Simulation summary

| formula | space group | method | formation energy [eV/atom] |
|---|---|---|---|
| GePb$_{5}$W$_{3}$ | Fmm2 | PBE | 0.9 |
| bismuth tetrathiophosphate (BiPS$_{4}$) | Cmcm | r2SCAN | -0.3 |